DFT results

When Rb<sub>2</sub>LaSbSe<sub>4</sub> (#8) is calculated with HSE06, the computed band gap is 1.0 eV.
When CsBiS<sub>2</sub> (#166) is calculated with HSE06, the computed band gap is 1.9 eV. In the lab, CsBiS2 (γ) shows a band gap of 1.1 eV.
When caesium selenide (#139) is calculated with DD-RSH-CAM with spin-orbit coupling, the computed band gap is 2.8 eV.
When NbOsAs (Pnma) is calculated with PBE, the computed band gap is 0.0 eV.
When YCo<sub>2</sub>Ru<sub>2</sub>B<sub>4</sub> (#59) is calculated with r²SCAN, the computed band gap is 0.0 eV.
We ran HSE06 on ordered TeI<sub>0.5</sub>Br<sub>0.5</sub> (#12) and found that its computed band gap is 1.5 eV.
When CsS<sub>2</sub>O<sub>6</sub>F (#1) is calculated with HSE06, the computed band gap is 6.9 eV.
When Zr<sub>2</sub>N (#164) (spin-unpolarized) is calculated with rev-vdW-DF2, the computed band gap is 0.0 eV.
When Cs2PtAs2 (Cmme) is calculated with HSE06, the computed band gap is 1.7 eV.
We ran r²SCAN on Th<sub>3</sub>Ni<sub>2</sub>RuAl<sub>3</sub> (#189) and found that its computed band gap is 0.0 eV.
When AuCd (#199) is calculated with r²SCAN, the computed band gap is 0.0 eV.
We ran r²SCAN on Ag3Cu4F12 (I4mm) and found that its computed band gap is 0.0 eV.
We ran r2SCAN+U+rVV10 on Rb2WBr6 (P4/mnc) and found that its computed band gap is 1.4 eV.
When LiAgSe (#215) is calculated with HSE06, the computed band gap is 1.6 eV.
We ran HSE06 on tantalum(V) oxide (#119) and found that its computed band gap is 0.9 eV. Experiment gives Ta2O5 (phase not stated) a band gap of 3.85 eV (crystalline).
When Sr2Sc2(B2O5)(BO3)2 (P-1) is calculated with evGW0, the computed band gap is 8.3 eV.
When Ba3(AsO4)2 (R-3m) is calculated with DD-r2SCANH with spin-orbit coupling, the computed band gap is 8.0 eV.
When rubidium peroxide (#194) is calculated with HSE06, the computed band gap is 4.0 eV.
When CaRh<sub>6</sub>P<sub>4</sub> (#187) is calculated with r²SCAN, the computed band gap is 0.0 eV.
We ran HSE06 on barium vanadium sulfide (#36) and found that its computed band gap is 1.4 eV.
We ran r2SCAN+U on MnHfO<sub>4</sub> (#13) and found that its computed band gap is 2.0 eV.
When NiMnI<sub>2</sub> (#160) is calculated with HSE06, the computed band gap is 2.0 eV.
We ran HSE06 on LiLuO<sub>2</sub> (#141) and found that its computed band gap is 5.8 eV.
When FeHfO<sub>3</sub> (#9) is calculated with r2SCAN+U, the computed band gap is 3.0 eV.